First-principles data

DFT (r2SCAN) predicts that Mn substituting for Ni in YNi3Cu2 (space group P6/mmm) (1 in 18) has a DOS within ~0.4 eV of E<sub>F</sub> of 0.705 states/eV per atom, a spin polarisation in the vicinity of the Fermi level of -10.81 %, a net spin magnetic moment per cell of 5.209 μB and a maximum local spin moment of 3.746 μB.
DFT-PBEsol gives a neutral Pd vacancy defect (Vac<sub>Pd</sub>) (10-fold site) in ScPdSn (space group P-62c, hexagonal) (supercell size: 36 atoms) a DOS within ~0.4 eV of E<sub>F</sub> of 0.434 states/eV per atom.
DFT (LDA) predicts that TiV2Mn (space group Immm) has a DOS within ~0.4 eV of E<sub>F</sub> of 1.042 states/eV per atom.
DFT (r2SCAN) gives Si replacing Ga (Si<sub>Ga</sub>) (9-fold site) in Mg<sub>2</sub>Ga (space group P31c, trigonal) (1 out of 18) (remark: doubtful: the cells may differ in a second way, such as a distortion that only some of them made, so their differences needn't come from the stated change) a DOS within ~0.4 eV of E<sub>F</sub> of 0.303 states/eV per atom.
DFT-PBEsol predicts that a neutral Pd interstitial (Pd<sub>i</sub>) in LaPd<sub>6</sub>Bi (space group P4/mmm, tetragonal) (supercell size: 32 atoms) has a DOS within ~0.4 eV of E<sub>F</sub> of 0.393 states/eV per atom.
DFT-PBEsol gives Au<sub>7</sub>AgIn<sub>6</sub>Sn<sub>2</sub> (space group Pmm2, orthorhombic) a DOS within ~0.4 eV of E<sub>F</sub> of 0.324 states/eV per atom.
DFT-PBEsol gives neutral Ge on the Pd site (Ge<sub>Pd</sub>) in HfPdGe (space group P6<sub>3</sub>mc, hexagonal) (supercell size: 36 atoms) a DOS within ~0.4 eV of E<sub>F</sub> of 0.337 states/eV per atom.
optB88-vdW gives La<sub>2</sub>Rh<sub>3</sub>Hg (space group R-3m, rhombohedral) a DOS within ~0.4 eV of E<sub>F</sub> of 0.647 states/eV per atom.
DFT-PBEsol gives Tl replacing Al (Tl<sub>Al</sub>) in G-phase MnAl<sub>12</sub> (Tl doping level: 8.33%) a DOS within ~0.4 eV of E<sub>F</sub> of 0.324 states/eV per atom.
hybrid DFT (HSE06) gives a neutral B interstitial in CoAl3 (space group Cmcm) (24-atom cell) a DOS within ~0.4 eV of E<sub>F</sub> of 0.242 states/eV per atom.
DFT-PBEsol predicts that In replacing Si (In<sub>Si</sub>) in Fe<sub>6</sub>CSi<sub>2</sub> (space group P-62m, hexagonal) (1 out of 6) has a DOS within ~0.4 eV of E<sub>F</sub> of 0.791 states/eV per atom, a spin polarisation in the vicinity of the Fermi level of -47.95 %, a net spin magnetic moment per cell of 34.25 μB and a maximum local spin moment of 2.171 μB.
hybrid DFT (HSE06) gives YPd<sub>4</sub>Ga<sub>8</sub> (space group I4/mmm, tetragonal) a DOS within ~0.4 eV of E<sub>F</sub> of 0.258 states/eV per atom, a polycrystalline shear modulus in the Voigt-Reuss-Hill approximation of 50.03 GPa, a polycrystalline Young's modulus (Hill) of 130.9 GPa, a c<sub>11</sub> of 191.8 GPa, a c<sub>12</sub> of 89.73 GPa and a c<sub>13</sub> of 69.41 GPa.